Calculated properties

Formula & Case & Functional & Remark & Result \\
\hline
SiHCl3 adsorbed on bare Ru(0001) & coverage 0.99 per nm², intact & r2SCAN+rVV10 & at best metastable, as a reacted form is lower in r2SCAN+rVV10 & Bader charge on the adsorbate (net, positive for electron loss) -0.02 e; adsorption-induced work function change -1.31 eV \\
SiOC(CF3)(CHC(CF3)(O)) adsorbed on Ir(211) & - & rev-vdW-DF2 & - & Bader charge on the adsorbate (net) 0.14 e; ΔΦ_ads at an area of 1.82 nm² per adsorbate 0.30 eV; highest harmonic vibrational frequency of the adsorbate 3061 cm^-1 \\
SiH2I_ads on molybdenum (321) & - & rev-vdW-DF2 & some starts fell apart, so it may be short-lived & Bader charge on the adsorbate (net) -0.58 e; ΔΦ_ads at an area of 1.11 nm² per adsorbate 0.29 eV; highest harmonic vibrational frequency of the adsorbate 1424 cm^-1 \\
AlH3(NEtMe2) adsorbed on α-cristobalite SiO2(101) with 4.9 single silanols per nm² & not dissociated, surface concentration 0.61E14 cm-2 & r2SCAN+rVV10 & - & Bader charge on the adsorbate (net, positive for electron loss) 0.12 e; adsorbate-induced shift of the vacuum level -0.59 eV \\
ZnMe2 adsorbed on TiN(111), with a full layer of NH in the places of the next N & coverage 1.08 per nm², intact & r2SCAN+rVV10 & an idealized termination & Bader charge on the adsorbate (net, positive for electron loss) 0.00 e; adsorption-induced work function change 0.12 eV \\
atomic O adsorbed on fluorinated α-Al2O3(1-102), with 8.2 terminal F and 8.2 bridging F per nm² & coverage 0.82 per nm² & r2SCAN+rVV10 & the gap nearly closes, so it's sensitive to the cell and method; the surface is metastable, as it has a lower form; a bond of the surface opens & Bader charge on the adsorbate (net, positive for electron loss) -1.70 e; adsorbate-induced shift of the vacuum level -0.68 eV; adsorbate spin magnetic moment from Hirshfeld partitioning (absolute value) 0.01 μB \\
atomic Al on Rh(211) & - & rev-vdW-DF2 & - & Bader charge on the adsorbate (net) 1.36 e; ΔΦ_ads at an area of 1.07 nm² per adsorbate -0.12 eV; highest harmonic vibrational frequency of the adsorbate 278 cm^-1 \\
SiH2Cl/C54-TiSi2(111) (Si-terminated, Si precoverage 8.8 nm⁻²) & lateral cell area: 1.36 nm² & rev-vdW-DF2 & - & Bader charge on the adsorbate (net) 0.09 e; work function change upon adsorption, ΔΦ -0.11 eV; highest harmonic vibrational frequency of the adsorbate 2168 cm^-1 \\